- Sn_Mg-doped MgZnO$_2$ (Pmc2_1, 3.12% of Mg sites, 6.6×10^20 cm^-3), atomically ordered alloy, neutral dopants on a regular lattice, r2SCAN cell of the dopant-free crystal, SOC off: TASK on r2SCAN geometries (remark: not checked against measurements) shift on doping of the lowest level into which the valence band edge splits -0.255 eV, spectral weight of the lowest level into which the valence band edge splits 8 %, shift on doping of the second-lowest level into which the valence band edge splits -0.006 eV, spectral weight of the second-lowest level into which the valence band edge splits 68 %, shift on doping of the third-lowest level into which the valence band edge splits 0.172 eV, spectral weight of the third-lowest level into which the valence band edge splits 15 %
- single Cr adatom on 4H-SiC(0001) with one H bonded to each top Si atom: DFT-PBEsol (remark: the same calculation in r2SCAN+rVV10 missed its lab check on metal adatoms) adsorption energy from the free atom (negative if bound) -0.545 eV
- one Cr atom adsorbed on θ-TaN(0001) with NH occupying every site of the next N layer: r2SCAN+rVV10 (remark: this method missed its lab check on metal adatoms; the program warned about an electronic state; the slab's magnetism may be an artefact; an idealized termination) adsorption energy from the free atom (negative if bound) -2.419 eV
- monoclinic hafnium(IV) oxide (P2$_1$/c), Si$_{\mathrm{Hf}}$-Vac$_{\mathrm{Hf}}$ pair, charge -3, C1 symmetry, local vibrational mode: the 3rd highest of 3, mainly a stretch of O-Si: DFT-r2SCAN (remark: may lie within the host's longitudinal optical band) share of the mode's kinetic energy (on an O 1.66 Å from the defect's Si) 0.61, share of the mode's kinetic energy (on the defect's Si) 0.21, share of the mode's kinetic energy (on an O 1.71 Å from the defect's Si) 0.04, share of the mode's kinetic energy (on an O 1.59 Å from the defect's Si) 0.02
- 2H-CdSe (P6₃mc) with Al substituting for 2.78% of the Cd, 4.9×10²⁰ cm⁻³, non-SOC calculation, ordered array of charge-neutral dopants, undoped r2SCAN+rVV10 cell parameters: LAK on r2SCAN geometries (remark: the same calculation in HSE06 missed its lab check) Fermi level above the valence band edge 2.450 eV, rise of the absorption edge 1.125 eV, optical effective mass of the electrons 0.340 m_e, unscreened plasma energy 1.41 eV
- gallium sesquioxide (C2/m), mode I cleavage on (-201), beta gallium oxide type, a longest, b shortest, beta = 104 deg, two gallium-terminated faces formed by separating atomic layers originally 1.07 Å apart: DFT-r2SCAN traction (at a rigid opening of 1.4 Å) 16.9 GPa, traction (at a rigid opening of 1.9 Å) 9.28 GPa, traction (at a rigid opening of 2.6 Å) 3.92 GPa, traction (at a rigid opening of 3.6 Å) 0.95 GPa
- bare Rh(111) surface, band of the symmetric N-C stretch of CH3 bonded to N (one mode per cell) at the reacting site before the step NMe2* + H* → HNMe2 (earlier: HNMe2 dissociates at a bond to H), A$_{cell}$ = 1.0 nm²: DFT-PBEsol mean length of the stretching bonds 1.460 Å
- As vacancy with added F near the interface of Al$_2$O$_3$ on cation-terminated In$_{0.5}$Ga$_{0.5}$As(001), 7.9 Å into the In$_{0.5}$Ga$_{0.5}$As from interface 1, its upper cation-terminated (001) face against Al$_2$O$_3$: DFT-HSE06 (remark: one site in one model; this method missed its lab check) transition level above valence band of In0.5Ga0.5As (+2/0) 0.28 eV